With r²SCAN+D3(BJ), we obtain for the neutral gallium self-interstitial (Gaᵢ) in Ga₄TeSe₃ in P2₁/m, No. 11 (32-atom cell, from the pure elements) an E_f of 1.81 eV.

With AM05, we obtain for a neutral molybdenum-site vacancy (v(Mo)) (site 6 of 6) in HfVMo₁₄ in Cmmm, No. 65 (32-atom cell, from the pure elements) (remark: doubtful: it includes the strain energy of another functional's geometry) an E_f of 3.59 eV.

Calculations on a neutral oxygen-site vacancy (V(O)) (next to 1 Mg and 5 Zn) in MgZn₃O₄ in Cmmm, No. 65 (32-atom cell, from the pure elements) with AM05 (remark: doubtful: it includes the strain energy of another functional's geometry) yield an E_f of 4.88 eV.

Calculations on a neutral fluorine interstitial (Fᵢ) in GaAl₆P₆As in R3m, No. 160 (42-atom cell, from the pure elements) with r2SCAN yield an E_f of -2.00 eV.

With PET-OMAD-S (machine-learned potential), we obtain for a neutral tantalum-site vacancy (V(Ta)) (next to 2 Mo, 6 Ta and 6 W) in Ta₅W₅Mo₂ in C2/m, No. 12 (36-atom cell, from the pure elements) an E_f of 4.09 eV.

Calculations on a neutral hydrogen interstitial (Hᵢ) in VMo₂NbS₈ in Cm, No. 8 (24-atom cell, from the pure elements) with BEEF-vdW (remark: doubtful: it includes the strain energy of another functional's geometry) yield an E_f of 0.05 eV.

With HSE06, we obtain for a neutral aluminum-site vacancy (V(Al)) in LaMn₂Al₂C in P4/mmm, No. 123 (24-atom cell, from the pure elements) (remark: doubtful: it includes the strain energy of another functional's geometry) an E_f of 0.76 eV.

With PBEsol, we obtain for a neutral Ga vacancy (site 6 of 6) in Ga6Al2N5P3 in Pm (32-atom cell, from the pure elements) (remark: doubtful) an E_f of 2.89 eV.